{"formula": "indium gallium zinc oxide", "sg": "R3m", "case": "(112̄0) surface plane", "xc": "r2SCAN+rVV10", "semilocal EA [eV]": 4.29, "semi-local DFT ionization potential (IP) [eV]": 6.11}